Calculated properties

ordered TaSi0.5Ge0.5 in Cmmm, #65 was studied in r²SCAN, where its density equals 11.88 g cm⁻³, its ⟨d_NN⟩ equals 2.583 Å, its length of lattice vector a equals 3.577 Å, its b equals 4.763 Å, its unit-cell parameter c equals 7.592 Å and its mean bond length between the Ta site and its 12 nearest neighbours equals 2.877 Å.
3R-indium monoselenide was studied in HSE06+D3, where its calculated bandgap energy equals 1.2 eV. As measured, it has a band gap of 1.25 eV (γ, single crystal, 298 K, PL peak energy, exfoliated multilayer flake about 20 nm thick, photoluminescence).
Na2MgGeTe4 in I-4, #82 was studied in r²SCAN (remark: doubtful: it relaxed to a cell whose proportions differ from the given one's by over 8%), where its compression modulus equals 19 GPa.
SrPb3Te4 in Cmmm, #65 was studied in RS-DDH, where its calculated minimum vertical band gap equals 1.335 eV.
WCo2Ni in P4/mmm, #123 was studied in GGA-PBEsol, where its compression modulus equals 297 GPa.
Within HSE, titanium(IV) sulfide in I41/amd, #141 (remark: doubtful) is found to have a calculated bandgap energy of 0.3 eV. Experiment gives TiS2 (C6 (CdI2 type), P-3m1) an optical gap of 0.7 eV (298 K, near-stoichiometric, slightly Ti-rich).
Within GGA-PBEsol, PbZn2SeTe2 in Cm is found to have an E_form of -0.3 eV per atom.
Within HSE, MgScCu in I4mm, #107 is found to have a density of electronic states g(E) within roughly 0.2 eV on either side of the Fermi level of 0.556 states/eV per atom, a mean Fermi speed of 6.166 10⁵ m/s, an isotropic shear modulus μ (Hill approximation) of 38.26 GPa, a VRH Young's modulus of 94.64 GPa, a C11 of 104.8 GPa and a C12 of 30.05 GPa.